Calculated properties

crystal  system  functional  remark  ¹⁷O C_Q [MHz]
reduced-density amorphous InGaZnO$_{4}$ (ρ = 5.53 g cm⁻³)  O atom (bonded to 1 In, 1 Ga and 2 Zn; to 2 In, 1 Ga and 1 Zn without the defect; 3.43 Å from the defect) at an O vacancy (charge +2; the missing O was bonded to 1 In, 1 Ga and 1 Zn; nearest metals Ga at 2.0 Å, Zn at 2.1 Å, In at 2.3 Å, Ga at 2.6 Å and Ga at 3.3 Å)  HSE06 on r2SCAN geometries  such values missed their lab check; a learned potential made the glass; includes a lasting rearrangement of the glass; the sign means little, as η is near 1  2.74